At the r2SCAN+rVV10 level, Tl2ICl [Amm2] shows a formation energy per atom of -1.0 eV/atom.
According to MACE-MPA-0 (machine-learned potential), AgInSb [P4/nmm] has a formation energy per atom of 0.0 eV/atom.
According to r2SCAN+rVV10, Nb2Mn3Si [R-3m] has a formation energy per atom of -0.3 eV/atom.
According to DFT (PBEsol), Ba2SrPbPt2O6 [Cm] has a formation energy per atom of -1.7 eV/atom.
At the OFR2 level, Mn2RuSi [F-43m] (remark: doubtful) shows a formation energy per atom of -0.4 eV/atom.
According to hybrid DFT (HSE06), AlSc2Zr [P4/mmm] (remark: doubtful: it includes the strain energy of another functional's geometry) has a formation energy per atom of -0.3 eV/atom.
According to DFT (LDA), Ta2Ge [I4/mcm] has a formation energy per atom of -0.3 eV/atom.
At the DFT (r2SCAN) level, MgTi2Cu3 [P4/mmm] shows a formation energy per atom of -0.1 eV/atom.
According to DFT (r2SCAN), Ti6Ga2BC [C2/m] has a formation energy per atom of -0.7 eV/atom.
According to TPSS, Pb3As4 [P-43m] (remark: doubtful: it includes the strain energy of another functional's geometry) has a formation energy per atom of 0.2 eV/atom.
According to SCAN+rVV10, 2H delafossite silver aluminate has a formation energy per atom of -2.3 eV/atom.
At the r2SCAN+SOC level, MgCd4SeTe4 [Imm2] shows a formation energy per atom of -0.7 eV/atom.